DFT results

- Ni4 O8 Sr1 in R-3m: DFT-r2SCAN largest atomic moment 1.66 μB, magnetisation 0.00 T, lead of parallel spins over the best other order -5 meV per magnetic atom
- Sc5As2Se2 in Cmce: DFT-r2SCAN energy of formation -1.44 eV/atom
- alpha-VIr, (110) slab: DFT-r2SCAN surface energy 2.57 J/m2
- CaNi5 in P6/mmm: DFT-r2SCAN (remark: another defect is cheaper) energy of the cheapest swap of two unlike atoms 3.56 eV